Calculated properties

Within DFT (LDA), a free-standing 2D crystal of NbSnSe4 is found to have a work function of 5.68 eV.
Within MACE-MPA-0 (machine-learned potential), Pb4SnS3Se2 (I4/mmm, #139) (biaxially strained by +3.6% in the (110) plane) is found to have a volume of 29.9 Å³ per atom.
Ca2Au10AlGa (P-4m2, #115) was studied in SevenNet-0 (machine-learned potential), where its formation energy equals -0.46 eV per atom.
Within DFT-HSE06, Ca2IrZnC (P4/mmm, #123) (P = 15 GPa) is found to have a density of states within about 0.2 eV of the Fermi level of 0.336 states/eV per atom.
FePt6Pd (P4/mmm, #123) was studied in MACE-MPA-0 (machine-learned potential), where its shear modulus (Hill average) equals 75.83 GPa, its Young's modulus (Hill average) equals 205.7 GPa, its elastic constant C11 equals 303.6 GPa, its elastic constant C12 equals 204.6 GPa, its elastic constant C13 equals 203.8 GPa and its elastic constant C33 equals 313.9 GPa.
Within PBEsol+DMFT, Zr2PdMn3Al2 (P3m1, #156) (biaxially strained by -1.6% in the (10-10) plane) is found to have a computed band gap of 0.00 eV.
CuGaSeTe (R3m, #160) was studied in rVV10, where its formation energy equals -0.12 eV per atom.
Within DFT-HSE06, MoSn3S6Se2 (Pm, #6) is found to have a computed band gap of 0.00 eV.